Q: What does HISS give for Ga_Si near the Si3N4/Al0.25Ga0.75N heterointerface on the polar faces (1.7 Å deep in a-Si3N4 beyond interface no. 1 (metal-polar Al0.25Ga0.75N(0001)), site bound to 4 N) (remark: one site in one model; the same calculation in HSE06 missed its lab check)?
A: The (0/-1) charge transition level above the VBM of Al0.25Ga0.75N is 1.53 eV.

Task: estimate the r²SCAN+rVV10 result for the band of the Si-O stretch of O bonded to Hf and Si (one mode per cell) at the reacting site after the step O-H* + Si2Cl6 → O-Si(SiCl3)Cl2* + HCl (SiCl3 = trichlorosilyl) on hydroxylated (-111)-oriented monoclinic HfO2 surface with 2.3 × 10¹⁴ terminal and 2.3 × 10¹⁴ bridging OH per cm² (supercell cross-section 1.3 nm²) (remark: not checked against measurements; the product may have lower forms).
Answer: out-of-plane IR intensity per cell 78 km/mol

Q: What does r²SCAN with half a core hole give for an O atom (neighbours In at 2.07 Å (which has 5 O), In at 2.14 Å (4 O), In at 2.20 Å (6 O); 2.36 Å from the defect) at an O vacancy (charge +2; the missing O was bonded to 4 In; nearest metals In at 2.2 Å, In at 2.5 Å, In at 2.5 Å, In at 2.6 Å and In at 3.1 Å) in amorphous In-Ga-Zn-O (In:Ga:Zn = 4:1:1) (remark: such values missed their lab check; a learned potential made the glass)?
A: The oxygen K-edge absorption threshold shift ΔE relative to the same atom in the absence of the defect is -0.37 eV and the O K-edge XAS centroid shift vs. the same atom in the defect-free structure is 0.07 eV.

Q: What does RPBE on r²SCAN+rVV10 geometries give for Sr single atom + V_Se(top) in free-standing 1T-HfSe2 monolayer (remark: not checked against measurements; may not be converged; assumes that the spin changes freely)?
A: The out-of-plane diffusion barrier across the sheet from the top side, from the landing site is 3.16 eV and the activation energy for passing through the sheet from below, starting from the landing site is 2.82 eV.